## CaGa2SiN4 (I-42m), (100) surface, 4.9 Å film
TASK results
IP: 4.75 eV

## BiMnO3 (Pnma), (100) surface, 11.2 Å film
HSE results
conduction band minimum below the vacuum level: 4.33 eV

## GaSe2 (P-1), two-dimensional (2D) nanosheet, 1 layer thick
rVV10 results
cleavage energy: 0.36 J m-2

## 2H β-gallium selenide, Be_Ga defect, 1 of 16 replaced
GGA-PBEsol results
remark: doubtful
M_tot per cell: 0.000 μ_B
maximum site-projected spin moment: 0.000 μ_B